ωB97M-V//ωB97X-D3(BJ) predicts that the gas-phase dissociation AlMeEt⁺ → AlEt + CH3⁺ (remark: not checked against measurements) has a D(0 K) of 5.61 eV.
DD-RSH-CAM predicts that Re at the Hf position in monoclinic HfO2 has a maximum stable charge state, q_max of 3 e and a lowest stable net charge of -3 e.
LAK on r2SCAN geometries gives an H atom (neighbours In at 1.81 Å (which has 6 O), In at 2.20 Å (5 O); nearest O at 2.55 and 2.55 Å) at interstitial H (charge -1; as H on metal; nearest metals In at 1.8 Å, In at 2.2 Å, In at 2.5 Å, In at 3.0 Å and In at 3.2 Å) in In-Ga-O in the amorphous phase (In:Ga at. ratio 2:1) (remark: such values missed their lab check, which had only other elements; a learned potential made the glass; usually not the lowest form at this charge; includes a lasting rearrangement of the glass) a ²H quadrupole coupling constant C_Q of 0.048 MHz and a η_Q of 0.42.
r2SCAN+rVV10 gives an isolated slab with 8 metal-atom layers built from bulk P42/nmc Hf0.5Zr0.5O2 in the (110) orientation (3.6 × 3.6 × 5.2 Å cell setting, Hf/Zr ordered in alternate layers, 2 O removed per 26 Å² of each surface and 2 F added per atom removed) (remark: not checked against measurements; it may have no barrier to the lower form; only metastable) a surface formation energy (mean of both faces, relative to the crystal and free HF and H2O at 0 K) of -1.41 J/m^2, an excess energy over the bulk monoclinic (P21/c) polymorph and free HF and H2O molecules at 0 K of -193.0 meV per cation, a substitution energy per O replaced with 2 F, relative to the clean slab, with HF as reactant and H2O as by-product (negative if exothermic) of -2.838 eV, a relative energy (vs. this slab's lowest-energy structure found) of 48 meV per cation, a magnitude of the vacuum-level step across the film of 0.07 eV and a shift in bulk-based ionization potential from the bare-slab value (averaged over both surfaces) of 0.24 eV.
ωB97M-V//ωB97X-D3(BJ) predicts that gaseous MoOCl2 (name: dichlorooxomolybdenum) has a ΔE_relax (cation, neutral geometry → cation geometry) of -0.34 eV and an anion relaxation energy (E_relaxed − E_neutral geometry) of -0.11 eV.
rev-vdW-DF2 gives the reaction Rh(Me-amd)* → Rh* + Me-amd* on Rh(111) (Me-amd: N,N'-dimethylacetamidinate) (remark: this method missed its lab check; the saddle has no imaginary mode on a rigid slab) a forward barrier E_a,fwd, referenced to the adsorbed reactant of 0.12 eV.
RPBE//rev-vdW-DF2 predicts that orthorhombic Ni3B (Pnma) (remark: not checked against measurements) has a formation enthalpy at 298 K including harmonic vibrational contributions of -0.257 eV atom⁻¹.
transition-state theory on r2SCAN+rVV10 predicts that bis(ethylcyclopentadienyl)ruthenium adsorbed on a full inhibitor layer of trimethoxy(propyl)silane (bound by Si(nPr)(OMe)3 + H* → SiC5H13O2* + CH4O; 2.8 per nm²), less one molecule per cell, on amorphous SiO2 with 4.1 OH/nm² (1.45 nm² slab cell, gas phase at 10 Pa) (remark: not checked against measurements; one patch of a glass that a learned potential made; the slab has a lower form; with estimated vibrations) has a log10 θ_eq of the intact molecule at 250 °C, neglecting reactions of -7.1.
r2SCAN+rVV10 with PBEsol's Born charges and ε∞ gives Hf-substituted anatase TiO2 (1 Hf on Ti sites per 8 formula units) (stress-free, space group P-42m, the ideal anatase cell's axes a ≤ b, single domain at 0 K and fixed strain) (remark: this method missed its lab check) a Tr(ε_static)/3 of 55.9, a static dielectric constant ε_0 in the a direction of 71.2, a static relative permittivity along the b axis of 71.2 and a static dielectric tensor component ε_cc of 25.1.
PBE0-D3(BJ)//ωB97X-D3(BJ) predicts that gaseous MoO2ClI (name: chloroiododioxomolybdenum) (remark: not checked against measurements) has a first vertical ionization energy of 10.34 eV and an electron affinity E(optimized neutral) − E(optimized anion) of 2.73 eV.
DFT (r2SCAN) gives a Zn atom (bonded to 4 O at 1.92 to 2.09 Å) in a-InGaZnO4 (cooling rate 3 K/ps) (undefected host, quenched structure no. 4) (remark: such values missed their lab check; a learned potential made the glass) a zinc-67 quadrupolar coupling C_Q of -25.1 MHz and a η_Q of 0.58.
r2SCAN with HSE06 band edges predicts that F at the O position in α-quartz GeO2 (P3_121) (growth conditions chosen to minimise the dopant's formation energy, chemical potentials of -3.29 eV (F) and -2.64 eV (O) referenced to the elements) (remark: not checked against measurements) has a formation energy in the +1 charge state with the Fermi level at the valence band maximum of -2.65 eV, a formation energy in the 0 charge state with the Fermi level at the valence band maximum of 1.86 eV, a formation energy in the -1 charge state with the Fermi level at the valence band maximum of 5.50 eV and a formation energy ΔE_f with the Fermi level at the center of the bandgap of 0.09 eV.
ωB97M-V//ωB97X-D3(BJ) gives the gas-phase dissociative ionization e⁻ + SnMe3Cl → SnMe3⁺ + Cl + 2 e⁻ (remark: not checked against measurements) a thermochemical threshold E_th(0 K) of 10.59 eV.
r2SCAN (VASP) gives a substitutional selenium atom occupying the germanium site at the (0001) stacking fault of type I3 (T2) in hexagonal Ge (P6_3/mmc) (q = 0) (remark: not checked against measurements) an E_seg at the site nearest the fault plane, negative for binding of 0.119 eV, a minimum segregation energy among sites near the fault, negative if attractive of 0.052 eV and a Δγ per 1% of sites (dilute random solution estimate) of 8.0 mJ/m².
PBEsol on HSE06 geometries gives the vacancy-H pair (V_Zn–H_i) in ZnO (charge +1, spin 1, about Cs symmetry, nucleus: H with 1 O at 0.98 Å, part of the defect, 2.81 Å from the atom with the most spin) a ¹H Fermi contact coupling of -0.08 MHz, a T(¹H) (A∥ = A_iso + 2T) of -0.45 MHz and a site spin magnetisation (Voronoi-cell integration) of 0.000 electrons.
hybrid DFT (HSE06) gives a N interstitial in c-BN (charge +1, spin 1, about D2d symmetry, nucleus: B with 4 N at 1.54 to 1.57 Å, 3.6 Å from the atom with the most spin, mean of 8 alike) (remark: in a test radical the isotropic part was over 25% off the all-electron value) a smallest-magnitude principal value of the ¹¹B hyperfine tensor of 2.03 MHz, an intermediate-magnitude principal value of the ¹¹B hyperfine tensor of 2.09 MHz, a ¹¹B hyperfine tensor eigenvalue of largest magnitude of 4.25 MHz and a core-polarization contribution to the ¹¹B isotropic hyperfine coupling constant of -0.39 MHz.
PBEsol ΔSCF on r2SCAN+rVV10 geometries gives an As atom (bonded to 3 H, and to Ti of the surface) of intact adsorbed AsH3 on clean (100) surface of TiN (areal coverage of 0.86 per square nanometer) (remark: not checked against measurements) an As 3d5/2 binding energy shift relative to As bonded to 3 H in gas-phase AsH3, with the work function of the adsorbate-free surface added of -2.43 eV.
RPBE ΔSCF on r2SCAN+rVV10 geometries predicts that a C atom (bonded to 3 H and N; one of 2 alike) of intact adsorbed SiH3(NMe2) on clean (110) surface of NiAl (areal coverage of 1.08 per square nanometer) (remark: its lab check passed, but had no case like this) has a C 1s core-level binding energy relative to E_F (calibrated against one experimental peak) of 285.89 eV.
r2SCAN ΔSCF on r2SCAN+rVV10 geometries predicts that a B atom (bonded to 3 Cl, and to O of the surface) of intact adsorbed BCl3 on bare α-Al2O3(0001) (coverage 0.73 per nm²) (remark: not checked against measurements; at best metastable, as a reacted form is lower; a bond of the surface opens) has a ΔE_B(B 1s) relative to B bound to 3 Cl in BCl3(g) of -0.78 eV, a B 1s XPS shift due to initial-state effects, relative to B with 3 bonded Cl neighbors in BCl3 vapor of 0.39 eV and a final-state component ΔE_final of the B 1s shift from B bonded to 3 Cl in BCl3 gas of -1.17 eV.
DFT-LDA gives a stack of α-In2Se3 (fourfold side up), α-In2Se3 (fourfold side down) and α-In2Se3 (fourfold side down) (bottom to top) in AcBbA BcCaB CaAbC stacking (site order: bottom to top, uppercase = anion) (remark: not checked against measurements) a unit-cell parameter frozen at the single-layer value of 3.982 Å.
transition-state theory on r2SCAN-D4//PBE0-D3(BJ) predicts that the gas-phase reaction Sn(hmds)2 + H2O → Sn(hmds)(OH) + SiMe3(NHSiMe3) (hmds: bis(trimethylsilyl)amido) (remark: not checked against measurements; the reactants first form a complex; the barrier from the reactants' complex may be much higher) has a log10 of the pseudo-first-order rate constant in s⁻¹ at 100 Pa of co-reactant and 200 °C of 4.7, a log10 of the pseudo-first-order rate constant in s⁻¹ at 100 Pa of co-reactant and 300 °C of 4.2 and a log10 of the pseudo-first-order rate constant in s⁻¹ at 100 Pa of co-reactant and 400 °C of 3.8.
HSE06 on r2SCAN geometries predicts that an O atom (bonded to 2 In, 1 Ga and 1 Zn at 1.89 to 2.26 Å) in amorphous In-Ga-Zn oxide (In:Ga:Zn = 4:2:3) (defect-free, quenched sample 4) (remark: such values missed their lab check; a learned potential made the glass) has an oxygen-17 quadrupolar coupling C_Q of 2.81 MHz.
DFT (PBEsol) predicts that BaTiO3 in its perovskite form ((111) film clamped to the lattice of SrRuO3, space group R3m, pseudocubic axes a ≤ b ≤ c, single domain at 0 K and fixed strain) (remark: the same calculation in r2SCAN+rVV10 missed its lab check; the cell is polar, so this may be a frozen ferroelectric's response; r2SCAN+rVV10 missed a lab check of how strain shifts anatase's soft mode) has an induced out-of-plane polarisation at a field of 1 MV/cm, in the softer sense of 6.61 μC/cm² and a stored energy density U (E = 1 MV/cm, out of plane, softer polarity) of 3.60 J/cm³.
binary-encounter-Bethe (BEB) theory on Hartree-Fock orbitals with an ωB97M-V threshold predicts that gaseous AlMe2(OtBu) (name: (tert-butoxo)dimethylaluminium) (remark: not checked against measurements) has a total electron-impact ionization cross section at 70 eV of 20.5 Å², a total electron-impact ionization cross section at 100 eV of 20.0 Å², a total electron-impact ionization cross section at 200 eV of 15.9 Å², a total electron-impact ionization cross section at 500 eV of 9.32 Å² and a total electron-impact ionization cross section at 1000 eV of 5.64 Å².
PBE0-D3(BJ)//ωB97X-D3(BJ) predicts that the gas-phase dissociative ionization e⁻ + GeH3(iBu) → GeH2(iBu)⁺ + H + 2 e⁻ (remark: not checked against measurements) has a thermochemical threshold E_th(0 K) of 10.30 eV.
DFT (r2SCAN) gives orthorhombic RuAl6 (Cmcm) (r²SCAN geometry, b < a < c setting) a ballistic conductance per unit area across the (001) plane of 0.321 ×10¹⁵ S/m², a ballistic conductance per unit area across the (100) plane of 0.161 ×10¹⁵ S/m², a ballistic conductance per unit area across the (010) plane of 0.376 ×10¹⁵ S/m², a ballistic conductance per unit area across the (110) plane of 0.306 ×10¹⁵ S/m², a ballistic conductance per unit area across the (101) plane of 0.253 ×10¹⁵ S/m² and a ballistic conductance per unit area across the (011) plane of 0.370 ×10¹⁵ S/m².
DFT (r2SCAN) predicts that tetragonal (P42/nmc) Hf0.5Zr0.5O2 (clamped to the polar phase's (011) plane at +1% biaxial strain, in its own lowest orientation, one quasi-random Hf16Zr16O64 cell) (remark: not checked against measurements) has a shortest lattice parameter of the pseudocubic cell of 5.070 Å, a second-longest pseudocubic lattice parameter of 5.070 Å and a largest pseudocubic lattice parameter of 5.319 Å.
RPBE on r2SCAN geometries predicts that helium interstitial at a coherent twin boundary (CTB) lying on (112) in cubic Mo (Im-3m) (remark: not checked against measurements; may not be converged with the cell's size) has a ΔE_seg, most favourable site in the fault, negative values favouring segregation of -0.778 eV.
RPBE//rev-vdW-DF2 predicts that MoO2Br2* + H* → MoO2Br* + HBr* on Si-terminated Mo3Si(110) (remark: this method puts whole depositions too far uphill) has an energy change of the surface reaction, each species adsorbed on its own of 0.60 eV.
r2SCAN+rVV10 gives the reaction Si-O + HF → Si-F + H-O of one molecule with one Si-O bond in carbon-bridged OSG (SiCOH) with bridging CH2:O = 1:3 (model Si32C16O48H32) (one 1.63 Å bond taken as typical, in a 128° Si–O–Si linkage with 4 O on the attacked Si and 2 Si on the leaving-group O, once the product has formed) (remark: the glass is a bond-switching model) a Si···O separation of the attacked centre and the leaving atom of 2.61 Å, a Si–F distance (attacked atom to the molecule's F) of 1.62 Å, a F(molecule)–H(transferred) distance of 1.77 Å and a distance between the leaving O and the transferred H of 0.97 Å.
r2SCAN+rVV10//rev-vdW-DF2 predicts that splitting of CCH2CH2CCCHCHC* into co-products CCH2CH2C* and CCHCHC* on the (0001) face of ruthenium (remark: not checked against measurements) has an energy change of the surface reaction, each species adsorbed on its own of -0.48 eV.
rev-vdW-DF2 predicts that Al(CH3)2 adsorbed on Al-terminated θ-CuAl2(001) precovered with 2.2 acac per nm² (1.83 nm² cell, acac: acetylacetonate) (remark: this method missed its lab check on clean surfaces; the surface itself rearranges; the layer has a lower arrangement that the search missed) has an E_form (ref. Al(s), CH4(g), H2(g)) of 0.71 eV.